Simulation summary

Q: What does r2SCAN meta-GGA give for Cd diffusion via vacancies in ruthenium monosilicide (Pm-3m) (on Si's site, paired with a vacancy of Si) (remark: this method missed its lab check; may not be converged with the cell's size)?
A: The Ea for diffusion at constant cv is 2.47 eV.

Q: What does optB86b-vdW on r²SCAN geometries give for Re diffusion via vacancies in iridium oxide (P4_2/mnm) (on Ir's site, paired with a vacancy of Ir) (remark: the same calculation in r2SCAN missed its lab check; a lower path may be missing)?
A: The Ea for diffusion at constant cv is 3.81 eV.

Q: What does PBEsol on r²SCAN geometries give for Si diffusion via vacancies in hafnium carbide (Fm-3m) (on C's site, paired with a vacancy of C) (remark: the same calculation in r2SCAN missed its lab check)?
A: The Ea for diffusion at constant cv is 2.88 eV.

Task: estimate the PBEsol on r²SCAN geometries result for Zr diffusion via vacancies in AlSc (Pm-3m) (on Sc's site, paired with a vacancy of Sc) (remark: the same calculation in r2SCAN missed its lab check; the whole cell distorts, so it may depend on the cell's size).
Answer: Ea for diffusion at constant cv 1.64 eV

Task: estimate the PBEsol on r²SCAN geometries result for Rh diffusion via vacancies in titanium disilicide (Cmcm) (on Si's site, paired with a vacancy of Si, axes a < c < b) (remark: the same calculation in r2SCAN missed its lab check).
Answer: Ea for diffusion at constant cv 1.34 eV

Q: What does PBEsol on r²SCAN geometries give for Cr diffusion via vacancies in hafnium diboride (P6/mmm) (on Hf's site, paired with a vacancy of Hf) (remark: the same calculation in r2SCAN missed its lab check; may not be converged with the cell's size)?
A: The Ea for diffusion at constant cv is 5.43 eV.

Q: What does RPBE on r²SCAN geometries give for Zr diffusion via vacancies in dititanium nitride (P4_2/mnm) (on Ti's site, paired with a vacancy of Ti) (remark: the same calculation in r2SCAN missed its lab check)?
A: The Ea for diffusion at constant cv is 2.10 eV.

Q: What does r2SCAN meta-GGA give for K diffusion via vacancies in dimolybdenum carbide (Pbcn) (on Mo's site, paired with a vacancy of Mo, axes a < c < b) (remark: this method missed its lab check)?
A: The Ea for diffusion at constant cv is 2.08 eV.

Task: estimate the optB86b-vdW on r²SCAN geometries result for Pt diffusion via vacancies in Al3Ru2 (I4/mmm) (starting from Pt on Al's site and a vacancy of Al, whose lowest pair has Pt moved to Ru's site) (remark: the same calculation in r2SCAN missed its lab check; an upper bound).
Answer: Ea for diffusion at constant cv 0.68 eV

Q: What does optB86b-vdW on r²SCAN geometries give for Ge migration by the vacancy mechanism in V2N (P-31m) (on V's site, paired with a vacancy of V) (remark: the same calculation in r2SCAN missed its lab check)?
A: The Ea for diffusion at constant cv is 2.19 eV.

Task: estimate the PBEsol on r²SCAN geometries result for Ti diffusion via vacancies in AlIr (Pm-3m) (on Al's site, paired with a vacancy of Al) (remark: the same calculation in r2SCAN missed its lab check).
Answer: Ea for diffusion at constant cv 3.38 eV

Q: What does PBEsol on r²SCAN geometries give for Ir diffusion via vacancies in AlTi2N (P6_3/mmc) (on Al's site, paired with a vacancy of Al) (remark: the same calculation in r2SCAN missed its lab check)?
A: The Ea for diffusion at constant cv is 0.89 eV.

Q: What does RPBE on r²SCAN geometries give for K diffusion via vacancies in tungsten carbide (P-6m2) (on W's site, paired with a vacancy of W) (remark: the same calculation in r2SCAN missed its lab check; may not be converged with the cell's size)?
A: The Ea for diffusion at constant cv is 1.81 eV.

Q: What does r2SCAN meta-GGA give for Al diffusion via vacancies in rhodium silicide (Pnma) (on Si's site, paired with a vacancy of Si, axes b < a < c) (remark: this method missed its lab check)?
A: The Ea for diffusion at constant cv is 0.85 eV.

Task: estimate the RPBE on r²SCAN geometries result for Ge diffusion via vacancies in trimolybdenum silicide (Pm-3n) (on Mo's site, paired with a vacancy of Mo) (remark: the same calculation in r2SCAN missed its lab check; an upper bound).
Answer: Ea for diffusion at constant cv 1.51 eV

Task: estimate the RPBE on r²SCAN geometries result for Pt diffusion via vacancies in vanadium nitride (P-6m2) (on V's site, paired with a vacancy of V) (remark: the same calculation in r2SCAN missed its lab check; a structure wasn't relaxed in its final electronic state).
Answer: Ea for diffusion at constant cv 1.93 eV

Task: estimate the RPBE on r²SCAN geometries result for Cd diffusion via vacancies in nickel disilicide (Fm-3m) (on Si's site, paired with a vacancy of Si) (remark: the same calculation in r2SCAN missed its lab check; an upper bound).
Answer: Ea for diffusion at constant cv 1.23 eV

Task: estimate the r2SCAN meta-GGA result for W diffusion via vacancies in tantalum diboride (P6/mmm) (on Ta's site, paired with a vacancy of Ta) (remark: this method missed its lab check; the ideal crystal is unstable in this method).
Answer: Ea for diffusion at constant cv 5.57 eV

Q: What does optB86b-vdW on r²SCAN geometries give for Be diffusion via vacancies in niobium trialuminide (I4/mmm) (on Al's site, paired with a vacancy of Al) (remark: the same calculation in r2SCAN missed its lab check)?
A: The Ea for diffusion at constant cv is 1.21 eV.

Q: What does RPBE on r²SCAN geometries give for In migration by the vacancy mechanism in Ta2N (P-31m) (on Ta's site, paired with a vacancy of Ta) (remark: the same calculation in r2SCAN missed its lab check)?
A: The Ea for diffusion at constant cv is 3.34 eV.

Q: What does PBEsol on r²SCAN geometries give for La diffusion via vacancies in titanium silicon carbide (P6_3/mmc) (on Si's site, paired with a vacancy of Si) (remark: the same calculation in r2SCAN missed its lab check)?
A: The Ea for diffusion at constant cv is 0.72 eV.

Q: What does r2SCAN meta-GGA give for Na diffusion via vacancies in molybdenum mononitride (Pnma) (on Mo's site, paired with a vacancy of Mo, axes b < c < a) (remark: this method missed its lab check; the perfect host can distort, which makes this less sure; a structure wasn't relaxed in its final electronic state)?
A: The Ea for diffusion at constant cv is 2.54 eV.

Q: What does RPBE on r²SCAN geometries give for Al diffusion via vacancies in zirconium disilicide (Cmcm) (on Si's site, paired with a vacancy of Si, axes c < a < b) (remark: the same calculation in r2SCAN missed its lab check)?
A: The Ea for diffusion at constant cv is 1.23 eV.

Q: What does PBEsol on r²SCAN geometries give for La diffusion via vacancies in hafnium nitride (Fm-3m) (on Hf's site, paired with a vacancy of Hf) (remark: the same calculation in r2SCAN missed its lab check)?
A: The Ea for diffusion at constant cv is 4.59 eV.

Task: estimate the r2SCAN meta-GGA result for Ir diffusion via vacancies in purple plague (Fm-3m) (on Al's site, paired with a vacancy of Al) (remark: this method missed its lab check).
Answer: Ea for diffusion at constant cv 0.70 eV

Task: estimate the PBEsol on r²SCAN geometries result for Zn diffusion via vacancies in ditungsten carbide (P-31m) (on W's site, paired with a vacancy of W) (remark: the same calculation in r2SCAN missed its lab check).
Answer: Ea for diffusion at constant cv 2.70 eV

Q: What does optB86b-vdW on r²SCAN geometries give for Y diffusion via vacancies in tantalum nitride (P-62m) (on Ta's site, paired with a vacancy of Ta) (remark: the same calculation in r2SCAN missed its lab check; may not be converged with the cell's size)?
A: The Ea for diffusion at constant cv is 3.86 eV.

Task: estimate the optB86b-vdW on r²SCAN geometries result for Ga diffusion via vacancies in Al3Ni2 (P-3m1) (on Ni's site, paired with a vacancy of Ni) (remark: the same calculation in r2SCAN missed its lab check; the whole cell distorts, so it may depend on the cell's size; an upper bound).
Answer: Ea for diffusion at constant cv 2.46 eV

Q: What does RPBE on r²SCAN geometries give for Ga migration by the vacancy mechanism in TiB2 (P6/mmm) (on Ti's site, paired with a vacancy of Ti) (remark: the same calculation in r2SCAN missed its lab check; may not be converged with the cell's size; an upper bound)?
A: The Ea for diffusion at constant cv is 4.75 eV.

Task: estimate the PBEsol on r²SCAN geometries result for Ni diffusion via vacancies in iridium monosilicide (Pnma) (on Si's site, paired with a vacancy of Si, axes b < a < c) (remark: the same calculation in r2SCAN missed its lab check; an upper bound).
Answer: Ea for diffusion at constant cv 0.37 eV

Q: What does optB86b-vdW on r²SCAN geometries give for Ga migration by the vacancy mechanism in RhAl (Pm-3m) (on Rh's site, paired with a vacancy of Rh) (remark: the same calculation in r2SCAN missed its lab check; an upper bound)?
A: The Ea for diffusion at constant cv is 3.05 eV.

Task: estimate the RPBE on r²SCAN geometries result for Zr diffusion via vacancies in molybdenum disilicide (I4/mmm) (on Mo's site, paired with a vacancy of Mo) (remark: the same calculation in r2SCAN missed its lab check; may not be converged with the cell's size; an upper bound).
Answer: Ea for diffusion at constant cv 5.55 eV